When delta-Al3Ni2 in P-3m1 (+2.25% shear strain between [0001] and [11-20]) is calculated with r²SCAN+rVV10, the DOS within ~0.2 eV of E_F is 0.234 states/eV per atom, the E_strained − E_unstrained is 2.128 meV per atom and the shearing stress (τ) is 2.309 GPa.
We ran optB88-vdW on CsMgAs in P4/nmm, No. 129 and found that its formation energy is -0.78 eV per atom.
We ran PBEsol on Ta3AlC2 MAX phase (at a pressure of 16 GPa) and found that its DOS within ~0.4 eV of E_F is 0.161 states/eV per atom.
When V2CP2 in C2/m, No. 12 is calculated with LDA, the formation energy is -0.58 eV per atom.
We ran PBEsol on RbBe3ZnPAs2 in Pmm2, No. 25 and found that its lowest optical phonon frequency at Γ (imaginary shown as negative) is -135.7 cm-1.
We ran LDA on BaCuAs2 in Cmcm, No. 63 and found that its DOS within ~0.2 eV of E_F is 0.338 states/eV per atom.
When LaNiO4 in P-1, No. 2 is calculated with PBEsol+SOC, the net magnetization is 0.16 Bohr magnetons per atom.
When CdPb3Se2STe in Cm, No. 8 is calculated with vdW-DF3-opt1, the electron band mass is 0.34 m_e.
When MnCo in Pmma, No. 51 (at a pressure of 8 GPa) is calculated with HSE06, the calculated VBM–CBM gap is 0.00 eV.
When CdHgZn2S4 in P-42m, No. 111 (+5.4% shear deformation between [110] and [001]) is calculated with r²SCAN, the lowest optical phonon frequency at Γ (imaginary shown as negative) is 41.81 cm-1.
When L12 Pt3Pd is calculated with PBEsol+DMFT, the largest local d moment surviving at long times in the paramagnet is 0.108 μ_B, the maximum short-time (τ = 0) d-shell moment is 0.794 μ_B and the quasiparticle mass enhancement factor m*/m_b is 1.055.
We ran GAM on Sc3ZnGa2 in P4/mmm and found that its calculated VBM–CBM gap is 0.00 eV.